First-principles data

| Formula | Symmetry | Case | Functional | Surface formation energy [J/m²] |
|---|---|---|---|---|
| SnGeO4 | No. 13 | (021) face | r2SCAN | 1.39 |